diffusion of the interstitial N along the Σ9 (221)[1-10] symmetric tilt grain boundary in CsCl-type NiAl by DFT (PBEsol) (remark: not checked against measurements) → point-defect segregation energy from bulk NiAl (negative if exothermic) -1.28 eV